Simulation summary

* gas-phase reaction Hf(CH3O)3Cp + cyclo[OSiH2OSiH2OSiH2] → Hf(OSiH2OSiH2OSiH2OCH3)(CH3O)2Cp, second reactant: a molecular model of a siloxane ring of three Si; surface modeled: silica: r2SCAN-D4//ωB97X-D3(BJ) (remark: not checked against measurements; the new group bends back onto the metal, which a surface may not allow; a species has a lower, rearranged form; the bond is only partly broken in the product) heat of reaction ΔH at 298 K -54.6 kJ mol⁻¹